{"compound": "monoclinic hafnia", "system": "Al_Hf-Cu_i, charge -1, spin 1/2, about C1 symmetry, nucleus: O with 1 Al at 1.89 Å, 1 Cu at 1.95 Å and 2 Hf at 2.12 to 2.16 Å, 1.95 Å from the atom with the most spin", "method": "HSE", "remark": "this charge is never the stable one", "a_iso(¹⁷O) [MHz]": -23.3, "anisotropic ¹⁷O hyperfine coupling constant b (A∥ = a + 2b) [MHz]": -10.4, "spin-up minus spin-down electron count in the atom's Voronoi cell [electrons]": 0.063, "PAW-sphere s spin population of the atom [electrons]": 0.003, "p-orbital spin population in the atom's PAW sphere [electrons]": 0.047}
{"compound": "sapphire (aluminum oxide)", "system": "F_O-Hf_Al, charge +1, spin 1/2, about C1 symmetry, nucleus: O with 4 Al at 1.83 to 2.01 Å, 3.48 Å from the atom with the most spin", "method": "PBEsol on HSE06 geometries", "a_iso(¹⁷O) [MHz]": -22.9, "anisotropic ¹⁷O hyperfine coupling constant b (A∥ = a + 2b) [MHz]": -1.84, "eQV_zz/h at the ¹⁷O nucleus [MHz]": 1.98, "spin-up minus spin-down electron count in the atom's Voronoi cell [electrons]": 0.018}
{"compound": "m-zirconium dioxide", "system": "Cl_O-Y_Zr, charge +1, spin 1/2, on the O site with 3 Zr at a mean 2.09 Å, about C1 symmetry, nucleus: O with 3 Zr at 2.21 to 2.30 Å and 1 Cl at 2.37 Å, with the most spin", "method": "HSE", "remark": "this charge is never the stable one", "a_iso(¹⁷O) [MHz]": -49.9, "anisotropic ¹⁷O hyperfine coupling constant b (A∥ = a + 2b) [MHz]": -118, "eQV_zz/h at the ¹⁷O nucleus [MHz]": -13.0, "EFG asymmetry (Vxx − Vyy)/Vzz": 0.18, "spin-up minus spin-down electron count in the atom's Voronoi cell [electrons]": 0.769, "PAW-sphere s spin population of the atom [electrons]": 0.012}